Calculated properties

Q: What does PBE0-D3(BJ)/SMD//B3LYP-D4 give for the solution reaction H2O + Si(OH)3(N(SiH3)2) → Si(OH)4 + SiH3(NHSiH3) (solvent: water) (undissociated solutes at 1 mol L⁻¹ in pure water, no explicit solvent molecules) (remark: checked against only a few measurements)?
A: The Gibbs energy of reaction at 25 °C is -37.3 kJ/mol.

Q: What does ωB97M-V/SMD//B3LYP-D4 give for the reaction of [B(OH)4]⁻ with HF in water to give [BF(OH)3]⁻ and H2O (undissociated solutes at 1 mol L⁻¹ in pure water, no explicit solvent molecules) (remark: ωB97M-V favors borates' fluorination far too much, to judge by measurements; the continuum hydrates HF too weakly)?
A: The Gibbs energy of reaction at 25 °C is -56.5 kJ/mol and the electronic energy of reaction is -64.0 kJ/mol.